Computed values

## CaYCuSe3 (space group Cmcm, #63)
r2SCAN meta-GGA results
remark: has imaginary modes; without LO-TO splitting
top optical phonon: 219 cm⁻¹

## DyPdPb (space group P-62m, #189)
r2SCAN meta-GGA results
remark: without LO-TO splitting
top optical phonon: 148 cm⁻¹

## NiIr2F9 (space group P321, #150)
r2SCAN+U results
remark: without LO-TO splitting
top optical phonon: 651 cm⁻¹

## trirutile-type LiFe2F6
r2SCAN+U results
remark: has imaginary modes; without LO-TO splitting
top optical phonon: 555 cm⁻¹